At the PBEsol level, the Σ9 (114)[1-10] symmetric tilt grain boundary in fcc Cu (pulled along its normal at 0 K with the lateral lattice held, 54-site bicrystal 2.5 Å across at its narrowest with boundaries 12 Å apart) (remark: not checked against measurements; a lower structure of the boundary may exist; the cell's two boundaries interact; the boundary gave way in part first, so it may depend much on the loading steps) shows a Δσ_ITS relative to the perfect crystal pulled along the same direction in its primitive cell of -21.9 %.

According to r2SCAN, the Σ11 (113)[1-10] symmetric tilt grain boundary in fluorite NiSi2 (boundary-normal tension at 0 K under lateral constraint, 42-site bicrystal cell (narrowest 3.8 Å across), GB-to-GB distance 12 Å) (remark: not checked against measurements) has a Δσ_ITS relative to the perfect crystal pulled along the same direction in its primitive cell of -23.2 %.